When the perovskite compound BaZrO₃ (single-domain P-1 phase at 0 K, (111) thin film with -2% in-plane biaxial strain, axes apc ≤ bpc ≤ cpc, strain held fixed) is calculated with r2SCAN+rVV10 with PBEsol's Born charges and ε∞ (remark: not checked against measurements; its symmetry isn't settled), the permittivity between fields of ±1 MV/cm (normal to the film) is 44.6, the polarization induced by 1 MV/cm (normal to the film) is 3.86 μC/cm² and the energy density stored at 1 MV/cm (normal to the film) is 1.91 J/cm³. We ran LDA on rutile TiO2 with 1 Mg for Ti and 1 interstitial Mg in 8 formula units (lowest arrangement found, stress-free, space group P1, the ideal rutile cell's axes a ≤ b, single domain at 0 K and fixed strain) (remark: the same calculation in r2SCAN+rVV10 missed its lab check; undoped rutile TiO2 comes out much too soft) and found that its permittivity between fields of ±1 MV/cm (along c) is 51.8, its polarization induced by 1 MV/cm (along c, in the stiffer sense) is 4.44 μC/cm², its energy density stored at 1 MV/cm (along c, in the stiffer sense) is 2.20 J/cm³, its polarization induced by 1 MV/cm (along c, in the softer sense) is 4.55 μC/cm² and its energy density stored at 1 MV/cm (along c, in the softer sense) is 2.27 J/cm³. We ran r2SCAN+rVV10 with PBEsol's Born charges and ε∞ on Mg-doped anatase TiO₂ (1 Mg substituting for Ti and 1 interstitial Mg per 16 formula units) (lowest arrangement found, stress-free, space group Pmm2, the ideal anatase cell's axes a ≤ b, single domain at 0 K and fixed strain) (remark: this method missed its lab check; the cell is polar, so this may be a frozen ferroelectric's response) and found that its permittivity between fields of ±1 MV/cm (along a) is 74.4, its polarization induced by 1 MV/cm (along a) is 6.50 μC/cm² and its energy density stored at 1 MV/cm (along a) is 3.05 J/cm³. We ran LDA on TiO₂ (rutile) ((001) layer, -3% equibiaxial strain, P42/mnm monodomain, rutile aristotype axes a ≤ b, constant-strain conditions at 0 K) (remark: the same calculation in r2SCAN+rVV10 missed its lab check; undoped rutile TiO2 comes out much too soft) and found that its permittivity between fields of ±1 MV/cm (normal to the film) is 190, its polarization induced by 1 MV/cm (normal to the film) is 16.70 μC/cm² and its energy density stored at 1 MV/cm (normal to the film) is 8.09 J/cm³. We ran r2SCAN+rVV10 with PBEsol's Born charges and ε∞ on zirconium-alloyed rutile TiO₂ containing 1 Zr in place of Ti per 8 formula units (single-domain (101) layer strained to match SnO₂ in plane, P1 symmetry, axes labeled as in ideal rutile, cell shape and volume fixed, T = 0 K) (remark: this method missed its lab check; for one orientation of the dopants; the cell is polar, so this may be a frozen ferroelectric's response; undoped rutile TiO2 comes out much too soft) and found that its permittivity between fields of ±1 MV/cm (normal to the film) is 142, its polarization induced by 1 MV/cm (normal to the film, in the stiffer sense) is 12.40 μC/cm² and its energy density stored at 1 MV/cm (normal to the film, in the stiffer sense) is 6.10 J/cm³. We ran PBEsol on perovskite SrTiO3 with 3 Ba for Sr in 4 formula units (lowest arrangement found, (001) film clamped to the lattice of SrMoO3, space group Pm, pseudocubic axes a ≤ b, single domain at 0 K and fixed strain) (remark: the same calculation in r2SCAN+rVV10 missed its lab check; for one orientation of the dopants; the cell is polar, so this may be a frozen ferroelectric's response; omits the quantum motion that keeps real SrTiO3 non-polar) and found that its permittivity between fields of ±1 MV/cm (normal to the film) is 59.4, its polarization induced by 1 MV/cm (normal to the film, in the stiffer sense) is 4.20 μC/cm² and its energy density stored at 1 MV/cm (normal to the film, in the stiffer sense) is 2.02 J/cm³. We ran r2SCAN+rVV10 with PBEsol's Born charges and ε∞ on perovskite SrTiO₃ with 1 Ti replaced by Hf in a supercell of 4 formula units ((001) film biaxially strained by -3%, space group P4, axes apc ≤ bpc, single-domain state at 0 K, mechanically clamped) (remark: this method missed its lab check; for one orientation of the dopants; the cell is polar, so this may be a frozen ferroelectric's response; omits the quantum motion that keeps real SrTiO3 non-polar) and found that its permittivity between fields of ±1 MV/cm (normal to the film) is 39.4, its polarization induced by 1 MV/cm (normal to the film, in the stiffer sense) is 3.27 μC/cm² and its energy density stored at 1 MV/cm (normal to the film, in the stiffer sense) is 1.59 J/cm³. We ran r2SCAN+rVV10 with PBEsol's Born charges and ε∞ on a (110) superlattice of rutile TiO2 and HfO2 (3 and 1 cation planes in turn, stress-free, space group Pm, the ideal rutile cell's axes a ≤ b, single domain at 0 K and fixed strain) (remark: this method missed its lab check; the rutile cell can't hold a distortion that may lower it; the cell is polar, so this may be a frozen ferroelectric's response; undoped rutile TiO2 comes out much too soft) and found that its permittivity between fields of ±1 MV/cm (normal to the layers) is 80.3, its polarization induced by 1 MV/cm (normal to the layers) is 7.02 μC/cm² and its energy density stored at 1 MV/cm (normal to the layers) is 3.44 J/cm³. When perovskite CaTiO₃ with 1 Ti replaced by Si in a supercell of 8 formula units (T = 0 K, single domain, constant-strain conditions, stress-free P-1 geometry, pseudo-cubic c ≥ b ≥ a) is calculated with LDA (remark: the same calculation in r2SCAN+rVV10 missed its lab check; r2SCAN+rVV10 overestimates undoped CaTiO3's permittivity), the permittivity between fields of ±1 MV/cm (along c) is 99.1, the polarization induced by 1 MV/cm (along c) is 8.69 μC/cm² and the energy density stored at 1 MV/cm (along c) is 4.00 J/cm³. We ran r2SCAN+rVV10 with PBEsol's Born charges and ε∞ on zirconium-alloyed rutile TiO₂ containing 1 Zr in place of Ti per 8 formula units ((110) layer, 0% equibiaxial strain, C2/m monodomain, rutile aristotype axes a ≤ b, constant-strain conditions at 0 K) (remark: this method missed its lab check; for one orientation of the dopants; undoped rutile TiO2 comes out much too soft) and found that its permittivity between fields of ±1 MV/cm (normal to the film) is 140, its polarization induced by 1 MV/cm (normal to the film) is 12.30 μC/cm² and its energy density stored at 1 MV/cm (normal to the film) is 5.66 J/cm³. We ran LDA on rutile TiO2 with 2 Dy for Ti and 1 O vacancy in 8 formula units (lowest arrangement found, stress-free, space group Imm2, the ideal rutile cell's axes a ≤ b, single domain at 0 K and fixed strain) (remark: the same calculation in r2SCAN+rVV10 missed its lab check; undoped rutile TiO2 comes out much too soft) and found that its permittivity between fields of ±1 MV/cm (along c) is 40.3, its polarization induced by 1 MV/cm (along c) is 3.48 μC/cm² and its energy density stored at 1 MV/cm (along c) is 1.72 J/cm³. We ran PBEsol on CaTiO₃ in the perovskite structure with 3 La and 3 Al substituting for Ca and Ti, respectively, per 8 f.u. (single-domain crystal at 0 K modeled by one zero-stress SQS, strain held fixed, space group P1, pseudocubic lattice constants a ≤ b ≤ c) (remark: the same calculation in r2SCAN+rVV10 missed its lab check; the perovskite cell's tilts and polarity may come from its cation order; the cell is polar, so this may be a frozen ferroelectric's response; r2SCAN+rVV10 overestimates undoped CaTiO3's permittivity) and found that its permittivity between fields of ±1 MV/cm (along a) is 71.7, its polarization induced by 1 MV/cm (along a, in the stiffer sense) is 6.17 μC/cm², its energy density stored at 1 MV/cm (along a, in the stiffer sense) is 2.92 J/cm³, its polarization induced by 1 MV/cm (along a, in the softer sense) is 6.36 μC/cm² and its energy density stored at 1 MV/cm (along a, in the softer sense) is 3.02 J/cm³. When BaTiO₃ perovskite with 2 Ta on Ti sites and 1 barium vacancy per 8 f.u. (Cm symmetry, lowest in energy of the configurations tested, zero-stress cell, axes apc ≤ bpc ≤ cpc, single domain at constant strain and 0 K) is calculated with PBEsol (remark: the same calculation in r2SCAN+rVV10 missed its lab check; the cell is polar, so this may be a frozen ferroelectric's response), the permittivity between fields of ±1 MV/cm (along b) is 101, the polarization induced by 1 MV/cm (along b, in the stiffer sense) is 6.60 μC/cm², the energy density stored at 1 MV/cm (along b, in the stiffer sense) is 2.93 J/cm³, the polarization induced by 1 MV/cm (along b, in the softer sense) is 11.04 μC/cm² and the energy density stored at 1 MV/cm (along b, in the softer sense) is 5.55 J/cm³. We ran PBEsol on a rutile TiO₂ supercell (16 formula units) containing 1 interstitial H plus 1 La substituting for Ti (most stable configuration found, fully relaxed cell, P1 symmetry, parent rutile axes a ≤ b, monodomain response at 0 K and fixed strain) (remark: the same calculation in r2SCAN+rVV10 missed its lab check; the rutile cell is partly reconstructed; the rutile cell can't hold a distortion that may lower it; seems to include a switch that may be irreversible; the cell is polar, so this may be a frozen ferroelectric's response; undoped rutile TiO2 comes out much too soft) and found that its permittivity between fields of ±1 MV/cm (along c) is 350, its polarization induced by 1 MV/cm (along c, in the stiffer sense) is 18.17 μC/cm², its energy density stored at 1 MV/cm (along c, in the stiffer sense) is 7.41 J/cm³, its polarization induced by 1 MV/cm (along c, in the softer sense) is 43.55 μC/cm² and its energy density stored at 1 MV/cm (along c, in the softer sense) is 18.31 J/cm³. We ran LDA on a (100) superlattice of rutile TiO2 and ZrO2 (1 and 1 cation planes in turn, stress-free, space group Cmc21, the ideal rutile cell's axes, single domain at 0 K and fixed strain) (remark: the same calculation in r2SCAN+rVV10 missed its lab check; the cell is polar, so this may be a frozen ferroelectric's response; undoped rutile TiO2 comes out much too soft) and found that its permittivity between fields of ±1 MV/cm (normal to the layers) is 42.7, its polarization induced by 1 MV/cm (normal to the layers) is 3.69 μC/cm² and its energy density stored at 1 MV/cm (normal to the layers) is 1.88 J/cm³. When (Sc, Ta) co-doped rutile TiO₂ with 1 Sc and 1 Ta on Ti sites in 16 formula units (lowest arrangement found, stress-free, space group Fmm2, the ideal rutile cell's axes a ≤ b, single domain at 0 K and fixed strain) is calculated with r2SCAN+rVV10 with PBEsol's Born charges and ε∞ (remark: this method missed its lab check; functionals disagree on how polar it is; the cell is polar, so this may be a frozen ferroelectric's response; its symmetry isn't settled; undoped rutile TiO2 comes out much too soft), the permittivity between fields of ±1 MV/cm (along b) is 223, the polarization induced by 1 MV/cm (along b) is 19.70 μC/cm² and the energy density stored at 1 MV/cm (along b) is 6.08 J/cm³. When (Y, Ta) co-doped BaTiO₃ perovskite (1 Y and 1 Ta on Ti sites per 8 f.u.) (Cm symmetry, lowest in energy of the configurations tested, zero-stress cell, axes apc ≤ bpc ≤ cpc, single domain at constant strain and 0 K) is calculated with r2SCAN+rVV10 with PBEsol's Born charges and ε∞ (remark: this method missed its lab check; the cell is polar, so this may be a frozen ferroelectric's response), the permittivity between fields of ±1 MV/cm (along b) is 71.3, the polarization induced by 1 MV/cm (along b, in the stiffer sense) is 4.21 μC/cm², the energy density stored at 1 MV/cm (along b, in the stiffer sense) is 1.94 J/cm³, the polarization induced by 1 MV/cm (along b, in the softer sense) is 8.25 μC/cm² and the energy density stored at 1 MV/cm (along b, in the softer sense) is 4.10 J/cm³. When Al-doped, O-deficient anatase TiO₂ (2 Al_Ti + 1 V_O in 8 f.u.) (lowest arrangement found, (001) film at -2% biaxial strain, space group P1, the ideal anatase cell's axes a ≤ b, single domain at 0 K and fixed strain) is calculated with r2SCAN+rVV10 with PBEsol's Born charges and ε∞ (remark: this method missed its lab check; the anatase cell is partly reconstructed; functionals give different forms of the anatase cell), the permittivity between fields of ±1 MV/cm (normal to the film) is 21.2, the polarization induced by 1 MV/cm (normal to the film) is 1.79 μC/cm² and the energy density stored at 1 MV/cm (normal to the film) is 0.90 J/cm³. We ran r2SCAN+rVV10 with PBEsol's Born charges and ε∞ on anatase TiO2 with 1 N for O and 1 F for O in 16 formula units (lowest arrangement found, stress-free, space group Pmm2, the ideal anatase cell's axes a ≤ b, single domain at 0 K and fixed strain) (remark: this method missed its lab check) and found that its permittivity between fields of ±1 MV/cm (along b) is 57.1, its polarization induced by 1 MV/cm (along b) is 4.97 μC/cm² and its energy density stored at 1 MV/cm (along b) is 2.48 J/cm³. We ran r2SCAN+rVV10 with PBEsol's Born charges and ε∞ on a periodic (001) heterostructure of rutile-structured TiO₂ and GeO₂ (1 and 3 cation planes in turn, stress-free, space group Cmmm, the ideal rutile cell's axes a ≤ b, single domain at 0 K and fixed strain) (remark: this method missed its lab check; undoped rutile TiO2 comes out much too soft) and found that its permittivity between fields of ±1 MV/cm (normal to the layers) is 18.1, its polarization induced by 1 MV/cm (normal to the layers) is 1.51 μC/cm² and its energy density stored at 1 MV/cm (normal to the layers) is 0.76 J/cm³. When silicon-alloyed rutile TiO₂ containing 1 Si in place of Ti per 8 formula units ((001) film at +2% biaxial strain, space group C2, the ideal rutile cell's axes a ≤ b, single domain at 0 K and fixed strain) is calculated with LDA (remark: the same calculation in r2SCAN+rVV10 missed its lab check; functionals disagree on how polar it is; the cell is polar, so this may be a frozen ferroelectric's response; undoped rutile TiO2 comes out much too soft), the permittivity between fields of ±1 MV/cm (normal to the film) is 140, the polarization induced by 1 MV/cm (normal to the film) is 12.34 μC/cm² and the energy density stored at 1 MV/cm (normal to the film) is 5.96 J/cm³. We ran r2SCAN+rVV10 with PBEsol's Born charges and ε∞ on the perovskite compound SrZrO₃ ((001)-oriented film under -2% biaxial strain, space group P21/m, pseudocubic axes with a ≤ b, single domain, 0 K, constant strain) (remark: not checked against measurements) and found that its permittivity between fields of ±1 MV/cm (normal to the film) is 41.2, its polarization induced by 1 MV/cm (normal to the film) is 3.56 μC/cm² and its energy density stored at 1 MV/cm (normal to the film) is 1.77 J/cm³. When Al-doped rutile TiO₂ with 2 Al replacing Ti and 1 O vacancy per 8 formula units (lowest arrangement found, (110) film strained 50% of the way to the lattice of RuO2, space group Cm, the ideal rutile cell's axes a ≤ b, single domain at 0 K and fixed strain) is calculated with LDA (remark: the same calculation in r2SCAN+rVV10 missed its lab check; undoped rutile TiO2 comes out much too soft), the permittivity between fields of ±1 MV/cm (normal to the film) is 34.6, the polarization induced by 1 MV/cm (normal to the film, in the stiffer sense) is 2.77 μC/cm² and the energy density stored at 1 MV/cm (normal to the film, in the stiffer sense) is 1.36 J/cm³. We ran PBEsol on Y-doped rutile TiO₂ with 2 Y replacing Ti and 1 O vacancy per 8 formula units (lowest arrangement found, (110) film clamped to the lattice of SnO2, space group Imm2, the ideal rutile cell's axes a ≤ b, single domain at 0 K and fixed strain) (remark: the same calculation in r2SCAN+rVV10 missed its lab check; for one orientation of the dopants; undoped rutile TiO2 comes out much too soft) and found that its permittivity between fields of ±1 MV/cm (normal to the film) is 14.3, its polarization induced by 1 MV/cm (normal to the film) is 1.18 μC/cm² and its energy density stored at 1 MV/cm (normal to the film) is 0.59 J/cm³.